Calculated properties

Crystal  Space group  Functional  G-modulus [GPa]  Young's modulus E [GPa]
SrCu2Ga3  Cmcm  r²SCAN+rVV10  52  128
YNi9Zn2  P4/mbm  r2SCAN  69  182
NaSrSnNbO6  F-43m  r2SCAN  102  257
ZrZn3  P63/mmc  LDA  49  129
Zr3Nb2Ge3  P6_3/mcm  r²SCAN+rVV10  74  192
Cu2GeTeS2  Imm2  r²SCAN+rVV10  33  86
Tl2CN2  P-1  r²SCAN+rVV10  11  28
scandium monosulfide  P6_3/mmc  r2SCAN  65  163
K2CdSnO4  P2/c  r²SCAN+rVV10  49  127
ZrTaC2  R-3m  r2SCAN  209  503
ScRh16Pt7  Cm  r2SCAN  130  335
double perovskite Ba2ScNbO6  Fm-3m  r2SCAN  101  250
Ti2MoPb  P4/mmm  r2SCAN  57  149
ordered CdSe0.5S0.5  I-42d  r²SCAN+rVV10  15  42
CaCu2O4  I4_1/a  r2SCAN  60  156
CoZr7O16  P1  r2SCAN  78  207